First-principles data

According to hybrid DFT (HSE06), Rb3NaCuI5 (Imm2) has an average bond length from Cu to its 5 closest atoms of 2.900 Å.